Computed values

At the DFT (PBEsol) level, NaAlTe$_2$ [P$\bar{4}$m2] shows a wavenumber of the lowest-lying optical phonon at the Brillouin zone centre (negative if imaginary) of 43.84 cm⁻¹.
At the DFT (PBEsol) level, Ti$_4$IrAu [P4/mmm] (remark: without LO-TO splitting) shows a highest-frequency Γ mode without LO–TO splitting of 337 cm⁻¹.
According to r2SCAN meta-GGA, SrPt$_2$SiAl [I$\bar{4}$m2] has a crystallographic density D$_x$ of 9.155 g cm⁻³, a nearest-neighbor distance averaged over all atoms of 2.639 Å, an a of 4.232 Å, a lattice parameter c of 10.79 Å and a Si-site bond length averaged over the 4 nearest neighbours of 2.470 Å.
According to optB88-vdW, arsenic monoselenide [C2/m] (keeping the AuSe lattice) has a mean density of states in a window of roughly ±0.4 eV centred on E$_F$ of 0.569 states/eV per atom and a Γ-point frequency of the computational cell's topmost phonon branch of 139.7 cm⁻¹.